DFT results

Q: What does rVV10 give for a sheet of MoReSe4 (Pmmn) (1 layer)?
A: The vacuum work function is 4.6 eV.

Task: estimate the rev-vdW-DF2 result for Cd substituting for Al in Y3AlO6 (Cmc21) (1 in 4).
Answer: net spin magnetization integrated over the cell 1 Bohr magnetons and largest atomic spin magnetic moment 0.394 Bohr magnetons

Q: What does PBEsol give for a neutral C-on-Si antisite (site 1 of 2) in MoSi2C3 (P63mc) (48-atom cell)?
A: The DOS within ~0.4 eV of EF is 0.311 states/eV per atom.

Task: estimate the SCAN result for Ti6Pt7Al16 (Fm-3m) (remark: doubtful: it includes the strain energy of another functional's geometry).
Answer: E_form -1.1 eV atom⁻¹

Q: What does r²SCAN+rVV10 give for Na on the Si site (site 2 of 2) in alpha-Si₃N₄ (P31c) (on 1 of 24 sublattice sites) (remark: doubtful: the cell isn't fully relaxed)?
A: The net spin magnetization integrated over the cell is 3 Bohr magnetons and the largest atomic spin magnetic moment is 0.515 Bohr magnetons.

Q: What does PBEsol+DMFT give for VFe₂Pt₂ (C2/m)?
A: The maximum PM-phase persistent d-shell moment is 1.699 Bohr magnetons, the max. instantaneous d moment is 2.356 Bohr magnetons and the quasi-particle mass in units of the bare band mass is 2.906.

Task: estimate the LDA result for a 2D sheet of InSbS₄ (P2/m) (3 layers thick).
Answer: calculated VBM–CBM gap 0.2 eV

Q: What does rMS-RPBEl give for WPt₂ (P6/mmm)?
A: The DOS within ~0.4 eV of EF is 0.697 states/eV per atom.